orthorhombic In7As5Sb2 (Immm, no. 71)
functional: vdW-DF2
density of states within about 0.4 eV of the Fermi level: 0.543 states/eV per atom

Mn5Co6Ge (Immm)
functional: r2SCAN
density of states within about 0.4 eV of the Fermi level: 0.637 states/eV per atom
spin polarisation near the Fermi level: 61.53 %
largest spin moment on one atom: 3.140 μB

rhombohedral Sr2PtPd3 (R-3m, no. 166), neutral hydrogen interstitial, 24-site supercell
functional: PBEsol
density of states within about 0.4 eV of the Fermi level: 0.483 states/eV per atom

tetragonal Ca2PdZn4Si3 (P-4m2, no. 115), substitutional strontium impurity at the calcium site, 1 out of 8
functional: r2SCAN
density of states within about 0.4 eV of the Fermi level: 0.302 states/eV per atom